DFT results

Nb4SiC3 MAX phase by DFT-r2SCAN => mean Bader basin volume (Nb) 11.8 Å³, mean Bader basin volume (Si) 18.5 Å³, mean Bader basin volume (C) 11.6 Å³
Ti4Zn5 in I4/mmm by DFT-r2SCAN => mean Bader basin volume (Ti) 13.3 Å³, mean Bader basin volume (Zn) 17.0 Å³
vacancy-ordered double perovskite PtRb2I6 by r2SCAN+rVV10 => mean Bader basin volume (Rb) 29.9 Å³, mean Bader basin volume (Pt) 18.4 Å³, mean Bader basin volume (I) 45.1 Å³
RuCa3LiO6 in R-3c, rhombohedral by DFT-r2SCAN => mean Bader basin volume (Li) 3.2 Å³, mean Bader basin volume (Ca) 11.5 Å³, mean Bader basin volume (Ru) 9.4 Å³, mean Bader basin volume (O) 14.0 Å³
C9H6F3NOS in P21, monoclinic by r2SCAN+rVV10 => mean Bader basin volume (C) 9.0 Å³, mean Bader basin volume (H) 5.7 Å³, mean Bader basin volume (O) 16.1 Å³, mean Bader basin volume (N) 14.8 Å³, mean Bader basin volume (S) 24.0 Å³, mean Bader basin volume (F) 15.5 Å³
SnGa2In5 in P-1, triclinic by DFT-r2SCAN => mean Bader basin volume (In) 25.4 Å³, mean Bader basin volume (Ga) 21.7 Å³, mean Bader basin volume (Sn) 29.2 Å³
BiBa2As2 in Immm, orthorhombic by r2SCAN+rVV10 => mean Bader basin volume (Ba) 28.1 Å³, mean Bader basin volume (Bi) 37.8 Å³, mean Bader basin volume (As) 31.6 Å³
Ga5Mn6 in P63/mmc, hexagonal by DFT-r2SCAN => mean Bader basin volume (Mn) 12.9 Å³, mean Bader basin volume (Ga) 17.0 Å³
Pb2O(OH)I in C2/m by r2SCAN+rVV10 => mean Bader basin volume (Pb) 28.4 Å³, mean Bader basin volume (O) 16.8 Å³, mean Bader basin volume (H) 2.6 Å³, mean Bader basin volume (I) 54.2 Å³
Cu7PtPd4 in P-3m1, trigonal by DFT-r2SCAN => mean Bader basin volume (Pd) 15.0 Å³, mean Bader basin volume (Pt) 16.1 Å³, mean Bader basin volume (Cu) 11.6 Å³
ScZr2Ir4Zn in R-3m by DFT-r2SCAN => mean Bader basin volume (Sc) 9.2 Å³, mean Bader basin volume (Zr) 11.9 Å³, mean Bader basin volume (Ir) 21.9 Å³, mean Bader basin volume (Zn) 11.7 Å³
Tl3SrGa3I8 in R-3m by r2SCAN+rVV10 => mean Bader basin volume (Tl) 33.4 Å³, mean Bader basin volume (Sr) 20.6 Å³, mean Bader basin volume (Ga) 24.6 Å³, mean Bader basin volume (I) 50.0 Å³
K2Mn2C12O12·2H2O in P21/c by r2SCAN+rVV10 => mean Bader basin volume (K) 19.9 Å³, mean Bader basin volume (Mn) 9.9 Å³, mean Bader basin volume (H) 2.3 Å³, mean Bader basin volume (C) 6.7 Å³, mean Bader basin volume (O) 15.7 Å³
Bi4Ti3O12 in Pc by DFT-r2SCAN => mean Bader basin volume (Bi) 17.7 Å³, mean Bader basin volume (Ti) 7.1 Å³, mean Bader basin volume (O) 12.8 Å³
Ba6PN in C2/m, monoclinic by r2SCAN+rVV10 => mean Bader basin volume (Ba) 49.4 Å³, mean Bader basin volume (P) 45.0 Å³, mean Bader basin volume (N) 20.9 Å³
CaNiVO9P2 in Pnma, orthorhombic by r2SCAN+U => mean Bader basin volume (Ca) 12.4 Å³, mean Bader basin volume (Ni) 8.8 Å³, mean Bader basin volume (V) 7.1 Å³, mean Bader basin volume (P) 2.8 Å³, mean Bader basin volume (O) 14.7 Å³